Q: What does PBE give for a Bi<sub>Sr</sub> center in tetragonal perovskite SrHfO<sub>3</sub> (1 out of 8)?
A: The cell spin magnetic moment is 1 Bohr magnetons and the largest single-site spin moment (m<sub>max</sub>) is 0.223 Bohr magnetons.

Q: What does PBE give for the (110) surface plane of MnSb<sub>4</sub> (space group C2/m, monoclinic) (t<sub>film</sub> = 3.9 Å)?
A: The net spin moment is 0.79 μ_B/atom.

Q: What does SCAN give for Fe<sub>2</sub>TaVO<sub>8</sub> (space group Amm2, orthorhombic) (remark: doubtful: it includes the strain energy of another functional's geometry)?
A: The E<sub>f</sub> is -2.26 eV atom⁻¹.

Q: What does SevenNet-0 (machine-learned potential) give for ordered ZnTe<sub>0.75</sub>Se<sub>0.25</sub> (space group P-43m, cubic)?
A: The cell volume per atom is 28.1 Å^3/atom.

Q: What does PBE0 give for the (100) surface plane of YScInN<sub>3</sub> (space group Imm2, orthorhombic) (t<sub>film</sub> = 10.0 Å)?
A: The calculated E<sub>g</sub>^dir is 1.453 eV.

Task: estimate the PBE result for the (010) surface of ZrGeO4 (space group Cmmm) (13.4 Å film).
Answer: valence band maximum below the vacuum level 7.25 eV

Q: What does PBE give for the (010) surface plane of ZrGeSi (space group Fdd2, orthorhombic) (t<sub>film</sub> = 9.1 Å)?
A: The E<sub>surf</sub> is 1.55 J m-2.

Q: What does PBE+D3(BJ) give for an atomically thin sheet of NbW<sub>2</sub>S<sub>6</sub> (space group Cm, monoclinic) (2-layer slab)?
A: The vacuum work function is 5.82 eV.

Q: What does PBEsol give for ordered Hf<sub>0.5</sub>Zr<sub>0.5</sub> (space group P-6m2, hexagonal)?
A: The DOS near E<sub>F</sub> (about ±0.2 eV) is 0.907 states/eV per atom and the average v<sub>F</sub> is 3.285 10⁵ m/s.

Task: estimate the PBEsol result for ZrSi3O8 (space group P2/m).
Answer: average distance d<sub>avg</sub> from Si to the 6 nearest atoms 1.813 Å

Q: What does LDA give for the (11-20) surface plane of AgCuBr<sub>2</sub> (space group P3m1, trigonal) (t<sub>film</sub> = 4.2 Å)?
A: The conduction band minimum below the vacuum level is 3.71 eV.

Q: What does HSE06 give for the (11-20) surface plane of MgZrN<sub>2</sub> (space group R-3m, rhombohedral) (t<sub>film</sub> = 9.7 Å)?
A: The conduction band minimum below the vacuum level is 2.18 eV.

Task: estimate the PBEsol result for LiSiTaO<sub>5</sub> (space group C2/c, monoclinic).
Answer: average distance d<sub>avg</sub> from Si to the 4 nearest atoms 1.636 Å

Q: What does PBE give for a Hg<sub>Al</sub> center (next to 4 P) in ordered AlP<sub>0.75</sub>As<sub>0.25</sub> (space group Amm2, orthorhombic) ((001)-oriented, in-plane biaxial strain of -1.2%, 1 of 16 sites doped) (remark: doubtful: it includes the strain energy of another functional's geometry)?
A: The substitution energy is 2.33 eV.

Q: What does rev-vdW-DF2 give for an atomically thin sheet of BN (space group P-6m2, hexagonal) (3-layer slab)?
A: The valence band maximum below the vacuum level is 5.95 eV.

Task: estimate the LDA result for the (100) surface plane of t-HfO<sub>2</sub> (t<sub>film</sub> = 7.0 Å).
Answer: conduction band minimum below the vacuum level 2.40 eV
In the lab, HfO2 (phase not stated) shows an electron affinity of 2.5 eV.

Q: What does HSE06@PBE give for the (11-20) surface plane of Al<sub>2</sub>CS (space group P3m1, trigonal) (t<sub>film</sub> = 5.2 Å)?
A: The valence band maximum below the vacuum level is 5.04 eV.

Q: What does PBE give for the (110) surface plane of CrFe<sub>2</sub>Al (space group Fm-3m, cubic) (t<sub>film</sub> = 5.9 Å) (remark: doubtful)?
A: The vacuum work function is 4.64 eV.

Q: What does SevenNet-l3i5 (machine-learned potential) give for Co<sub>3</sub>Ga (space group P6<sub>3</sub>/mmc, hexagonal)?
A: The cell volume per atom is 11.4 Å^3/atom.

Q: What does PBEsol give for the (010) surface plane of WZrSi<sub>2</sub> (space group Pmc2<sub>1</sub>, orthorhombic) (t<sub>film</sub> = 5.0 Å)?
A: The DOS near E<sub>F</sub> (about ±0.2 eV) is 0.480 states/eV per atom.

Task: estimate the PBEsol result for LaSbTe (space group P4/nmm, tetragonal) (remark: doubtful).
Answer: DOS near E<sub>F</sub> (about ±0.2 eV) 0.174 states/eV per atom

Task: estimate the PBE result for the (11-20) surface of GeSi2C2Sn (space group P3m1) (3.5 Å film).
Answer: valence band maximum below the vacuum level 4.64 eV

Task: estimate the PBE result for a (110) film of HgMgS2 (about 11 Å thick ({100} on the underlying cubic axes), with Pb for the outermost Hg).
Answer: DOS near E<sub>F</sub> (about ±0.2 eV) 0.084 states/eV per atom

Task: estimate the r2SCAN result for a Ga<sub>Si</sub> center (site 1 of 2) in Ge<sub>3</sub>Si<sub>2</sub>C (space group P3m1, trigonal) (1 out of 8).
Answer: DOS near E<sub>F</sub> (about ±0.4 eV) 0.110 states/eV per atom